Calculated properties

LaPt4CuGa2 [C2/m] was studied in GGA-PBEsol (remark: doubtful: it relaxed to a cell whose proportions differ from the given one's by over 8%), where its ΔHf equals -0.70 eV per atom.

Within DFT-LDA, YTaN2O [P21/c] (remark: doubtful: it includes the strain energy of another functional's geometry) is found to have a ΔHf of -2.33 eV per atom.

ZrV3Se8 [R-3m] was studied in rev-vdW-DF2, where its ΔHf equals -0.82 eV per atom.

Within PET-MAD-S 1.6+D3(BJ) (machine-learned potential), ordered Ca0.5Sr0.5PTe1.5Se1.5 [P1] is found to have a ΔHf of -0.87 eV per atom.

VN4 [P-1] was studied in DFT-LDA (remark: not the ground state; doubtful: it includes the strain energy of another functional's geometry), where its ΔHf equals -0.15 eV per atom.

Within GGA-PBEsol, ordered Rb0.5Li0.5HBrCl [C2] (C2 ordering, 44% unlike pairs) is found to have a ΔHf of -1.18 eV per atom.

Within HSE06 hybrid DFT, ordered Ba0.5Sr0.5AuO4 [P1] (remark: doubtful: it includes the strain energy of another functional's geometry) is found to have a ΔHf of -0.91 eV per atom.

Pd2AuIn [P4/mmm] was studied in MACE-MPA-0 (machine-learned potential), where its ΔHf equals -0.43 eV per atom.

Within MACE-MPA-0 (machine-learned potential), Ca2RuCu3O6 [C2/m] is found to have a ΔHf of -1.61 eV per atom.

Within DFT-LDA, YNi2Ga2 [Fddd] is found to have a ΔHf of -0.57 eV per atom.

Within r2SCAN meta-GGA, Ru8Co [I4/mmm] is found to have a ΔHf of 0.42 eV per atom.

Sc6Zn4CdSi [Cmmm] was studied in HSE06 hybrid DFT, where its ΔHf equals -0.44 eV per atom.